ordered Ge0.25Si0.75O2 (space group C2) (+1.2% biaxial strain in the (001) plane) was studied in DFT-PBEsol, where its cell volume per atom equals 15.2 Å³ per atom.

Within DFT-PBE, a sheet of GeTe is found to have an ionization energy of 4.25 eV.